Simulation summary

ordered In0.5Ga0.5P (100) surface (space group #31), 8.0 Å thick film; GGA-PBE (remark: doubtful: it includes the strain energy of another functional's geometry); surface energy 0.53 J/m²
NbW (space group Cmmm), (010) surface, 11.3 Å film; GGA-PBE (remark: doubtful: it includes the strain energy of another functional's geometry); surface energy 2.61 J/m²